Formula, Symmetry, Method, Remark, Energy of mixing from La3SnO2 and La3PbO2 in the I4/mmm structure [meV/atom]
lanthanum tin lead oxide La₆SnPbO₄, Cmmm, r2SCAN meta-GGA, doubtful: the cell and its end members may not have kept one structure, -0.003